First-principles data

Compound; Space group; Case; Method; Result; experiment
KScO₂; R-3m, no. 166; -; r2SCAN+rVV10, from the elastic constants; "vL (polycrystal) 7.64 km/s; polycrystalline transverse sound velocity 4.49 km/s; Debye characteristic temperature from elastic data 617 K"; -
Nb₁₆V₁₅O₇₆(AsO₄); Cm, no. 8; -; DFT (r2SCAN); atomic volume 16.4 Å3/atom; -
ScFeB₄; Pbam, no. 55; fluorine interstitial defect; DFT (r2SCAN); "F binding energy (one added atom) -1.22 eV; relaxation volume Ω_rel of an interstitial fluorine atom 19.7 Å^3; change in total magnetic moment of the cell on adding one F atom 7.89 μB"; -
Mn₄Fe₂Ga₃; I4/mmm, no. 139; -; DFT (r2SCAN); "site magnetic moment (max.) 3.66 μB; saturation magnetization 0.00 T; absolute spin polarisation at the Fermi level 0.00 %; energy change from FM to the most stable non-FM ordering -77 meV per magnetic atom"; -
HfPdSi(001) surface; Pnma, no. 62; -; DFT (r2SCAN); workfunction 4.26 eV; -
HgBeS₂(110) surface; I-42d, no. 122; -; band alignment in G0W0 (on r2SCAN's bands); "G0W0 ionization potential 7.06 eV; depth of the G0W0 conduction band minimum below the vacuum level at the most stable surface 4.23 eV"; -
Eu₂MgGa₃; Cm, no. 8; -; DFT (r2SCAN); compression modulus 47 GPa; -
SrWO₄ (strontium tungstate); P2₁/c, no. 14; (001)-oriented surface; r2SCAN+rVV10; γ_surf 0.56 J m⁻²; -
Ba₄HfO₆; R-3c, no. 167; temperature: 300, carriers: electrons, doping: 19; DFT (r2SCAN); longitudinal (P-wave) modulus fed into AMSET 137 GPa; -
Hg₁₂Cd₁₁BO₂₄; C2/m, no. 12; -; DFT (r2SCAN); "density 9.16 g cm⁻³; signed distance to the hull of all other phases (positive above) 122 meV atom⁻¹; cohesive energy per atom 2.72 eV atom⁻¹; density of states at the Fermi level 0.05 per eV per atom"; -
β-TaON; P21/c; -; hybrid DFT (HSE06); calculated bandgap 3.13 eV; band gap 2.5 eV (approximate value)
Lu2Pd2Sn; P4/mbm; -; DFT (r2SCAN); formation energy from the elements -0.94 eV atom⁻¹; -